When Pt2Co3 in Fdd2, orthorhombic is calculated with r2SCAN, the first-neighbor distance r(Co–Co) is 2.37 Å and the shortest Co–Pt distance is 2.54 Å. When Nb2MnFe3 in P63/mmc is calculated with r2SCAN, the bulk elastic modulus is 164 GPa. We ran r2SCAN on Al3NiTi3Si2 in P-62m, hexagonal and found that its mean ε2 over 800–2500 nm (interband only, no Drude term) is 35. When YbIn2 in P63/mmc is calculated with r2SCAN, the density of states at the Fermi level is 0.31 per eV per atom. When OsTlOCl4 in C2/m, monoclinic is calculated with r2SCAN+rVV10, the magnetization M is 0.00 μ_B/atom. We ran r2SCAN on Sn6AuPd3 in R-3m, rhombohedral and found that its G is 26.6 GPa, its E is 72.9 GPa, its Poisson's coefficient ν is 0.37, its ρ is 9.19 g/cc, its bulk modulus B is 92.1 GPa and its universal anisotropy is 0.26. We ran r2SCAN on Ga4CuNi2Ca in R-3m, rhombohedral and found that its absolute value of the nuclear quadrupole coupling constant of nickel is 3.48 MHz, its highest-frequency Ni NQR line is 1.74 MHz, its copper electric field gradient (Vzz) is -0.90 ×10²¹ V/m², its electric field gradient asymmetry η at the copper nucleus is 0.00, its absolute value of the nuclear quadrupole coupling constant of copper is 4.80 MHz and its highest-frequency Cu NQR line is 2.40 MHz. When SnMnLa2O6 in R-3, rhombohedral is calculated with r2SCAN+U shifted to the HSE06 gap, the static refractive index n(0) is 2.07, the high-frequency dielectric constant is 4.27, the refractive index at a wavelength of 589 nm is 2.12, the double refraction at long wavelengths is 0.084, the birefringence Δn at 589 nm is 0.090 and the Abbe's number is 31.